Simulation summary

HSE06 + Boltzmann transport with a constant mean free path predicts that YNiAl4 (space group Cmcm) (r2SCAN structure, axes a < c < b) (remark: not checked against measurements) has a transverse orbital magnetoresistance Δρ/ρ at Bλ = 100 T nm (averaged over three axes) of 2.0 %, a transverse orbital magnetoresistance Δρ/ρ at Bλ = 1000 T nm (averaged over three axes) of 48 %, a longitudinal orbital MR (three-axis average, field × mean free path = 100 T nm) of 1.2 % and a longitudinal orbital MR (three-axis average, field × mean free path = 1000 T nm) of 21 %.
DFT-HSE06 gives B on a lattice site neighboring In on a lattice site in elemental silicon (Si) (charge -1, spin 1/2, about C3v symmetry, nucleus: Si with 3 Si at 2.32 to 2.35 Å and 1 In at 2.56 Å, 4.19 Å from the atom with the most spin, mean of 3 alike) (remark: the isotropic part lacks core polarization) an eigenvalue of A(²⁹Si) closest to zero of -0.08 MHz, an intermediate-magnitude principal value of the ²⁹Si hyperfine tensor of 0.48 MHz and a ²⁹Si A-tensor eigenvalue of greatest magnitude of -8.91 MHz.
DFT-r2SCAN predicts that an extra Mg atom in hydrogenated amorphous silicon carbonitride (SiCN:H) with 39% H (charge 0, mean over cells' lowest sites) (remark: not checked against measurements; the glass is a bond-switching model) has a solution energy with respect to elemental bulk Mg of -0.12 eV and a solution energy relative to a free Mg atom of -1.83 eV.
TASK gives interstitial hydrogen near the interface between amorphous Hf0.5Zr0.5O2 and the underlying amorphous SiO2 (1.3 Å into the amorphous SiO2 from interface 1, bonded to 1 O at charge +1, bonded to 1 Si at charge -1) (remark: one site in one model; a metastable level in HSE06; the H stays a proton, with its electrons on the stack's own atoms; its depth differs with its charge; the same calculation in HSE06 missed its lab check) an ε(0/-1) − E_VBM, a-Hf0.5Zr0.5O2 of 1.50 eV.
DLPNO-CCSD(T)/CBS//B3LYP-D4 plus ωB97M-V/SMD solvation with no outer waters gives the aqueous-phase reaction [Cd(H2O)7]²⁺ + C2H8N2 → [Cd(C2H8N2)(H2O)4]²⁺ + 3 H2O (ligand, in any protonation state: ethylenediamine) (remark: the same calculation in ωB97M-V/SMD missed its lab check; the method's mean absolute error on like measurements is 9.5 log units) a common logarithm of the equilibrium binding constant at 25 °C of 13.1.
DD-RSH-CAM predicts that Sb on the Ga site in gallium monophosphide (GaP) has a Sb–P nearest-neighbour bond length for charge +2 of 2.47 Å, a Sb off-site displacement, q = +2 of 0.03 Å, a Sb–P nearest-neighbour bond length for charge +1 of 2.51 Å, a Sb off-site displacement, q = +1 of 0.13 Å, a Sb–P nearest-neighbour bond length for charge 0 of 2.54 Å and a Sb off-site displacement, q = 0 of 0.63 Å.
PBEsol (partly with r2SCAN force constants) + T-matrix and Boltzmann transport gives S on the O site in corundum (aluminum(III) oxide) (neutral, averaged over directions) (remark: the same calculation in r2SCAN missed its lab check) a defect concentration at which κ_latt(300 K) is 10% below its defect-free value of 6.1e+19 per cm³.
scalar-relativistic r2SCAN predicts that a neutral Rh atom interacting with a neutral La atom in vacuum (lowest electronic state found) has an E(next) − E(lowest) for the electron configurations found at R = 0.45 Å of 0.66 eV, an E(next) − E(lowest) for the electron configurations found at R = 0.5 Å of 0.51 eV, an E(next) − E(lowest) for the electron configurations found at R = 0.6 Å of 0.80 eV, an E(next) − E(lowest) for the electron configurations found at R = 0.7 Å of 0.36 eV, an E(next) − E(lowest) for the electron configurations found at R = 0.8 Å of 0.01 eV and an E(next) − E(lowest) for the electron configurations found at R = 0.9 Å of 0.83 eV.
DFT-r2SCAN predicts that interstitial O at the asymmetric 52.2° grain boundary (3 -4 0)/(2 -11 10) (Σ75) in fcc Ir (site ranked 1 of 132 from the most stable by a learned potential, 0.9 solute atoms per nm²) (remark: not checked against measurements) has an energy change on moving the solute from its most stable site in bulk Ir to this site (negative if bound) of -2.08 eV.
ωB97M-V/SMD//B3LYP-D4 gives the reaction of SiF3(CH3) with H2O2 in water to give SiF3(OCH3) and H2O (undissociated molecules at 1 mol/L in pure water, no explicit solvent) (remark: checked against only a few measurements) a Gibbs free energy change for the reaction at 25 °C of -306.4 kJ mol⁻¹ and a reaction electronic energy of -324.8 kJ mol⁻¹.
r2SCAN+rVV10 predicts that one CH4 molecule in a-SiOCN (11 at.% H, Si40O40N18C10H14 supercell) (at one cell's lowest site, centred 2.94 Å from the nearest atom of the undisturbed glass, closest contact H to H 2.45 Å, at rest) (remark: the glass is a bond-switching model) has a largest harmonic wavenumber of the guest species with the host immobilized of 3130 1/cm, a rigid-host harmonic frequency ω of guest mode 2 (in descending order of frequency) of 3110 1/cm, a 3rd largest harmonic wavenumber of the guest species with the host immobilized of 3110 1/cm, an ω_harm of the guest (4th highest mode, fixed host) of 2990 1/cm, an ω_harm of the guest (5th highest mode, fixed host) of 1550 1/cm and an ω_harm of the guest (6th highest mode, fixed host) of 1540 1/cm.
r2SCAN+rVV10 gives a surface Rh atom (bonded to 9 Rh, and to N of the adsorbate; 0.1 Å above the adsorbate-free surface's top heavy atom; one of 3 alike) beside intact adsorbed NO on clean Rh(111) surface (coverage 1.01 per nm²) a smallest bonded Rh–Rh distance of 2.65 Å, a largest bonded Rh–Rh distance of 2.75 Å and a Rh–N(ads) bond length of 2.01 Å.
LAK with a full core hole on r2SCAN geometries gives an O atom (neighbours Zn at 1.92 Å (which has 4 O), Zn at 1.97 Å (4 O), Zn at 2.06 Å (5 O), In at 2.14 Å (5 O)) in a-InGaZnO (In:Ga:Zn = 3:1:2) (defect-free, quenched sample 3, 1 eV broadening, energy scale calibrated to ZnO's measured peak) (remark: such values missed their lab check; a learned potential made the glass) an E_onset (O K-edge, σ = 0.25 Mb) of 532.04 eV, a normalized first moment of the O K-edge XAS spectrum over 528–548 eV of 538.62 eV, a photon energy of the 1st of 2 absorption maxima at the oxygen K edge of 534.3 eV and an O K-edge XAS peak position (peak 2 of 2) of 541.7 eV.
rev-vdW-DF2 gives AlH(hfac) adsorbed on Ru(0001) (hfac: hexafluoroacetylacetonate) (remark: this method missed its lab check) a formation energy relative to Al(s), H2O(g), CH4(g), HF(g) and H2(g) of 5.37 eV.
DFT-r2SCAN predicts that an O atom (of a hydroxyl; neighbours Zn at 2.03 Å (which has 4 O), Zn at 2.05 Å (5 O), In at 2.26 Å (5 O); H at 0.979 Å; 0.98 Å from the defect) at interstitial H (charge +1; as a hydroxyl; nearest metals Zn at 2.3 Å, Zn at 2.4 Å, Zn at 2.4 Å, In at 2.5 Å and Ga at 3.0 Å) in a-InGaZnO (In:Ga:Zn = 4:2:3) (remark: not checked against measurements; a learned potential made the glass; without the cell's charged background, about 0.2 eV higher per unit of positive charge; with the core hole its sign may differ) has an O 1s binding energy shift without final-state effects, relative to the O average in the defect-free film of 0.97 eV and an initial-state O 1s core-level binding energy shift relative to the same atom in the defect-free structure of 1.50 eV.
r2SCAN+rVV10 gives SiF4 adsorbed on freestanding monolayer h-BN (coverage 0.74 per nm², intact) (remark: not checked against measurements) an adsorption energy, negative when adsorption is favourable of -0.26 eV.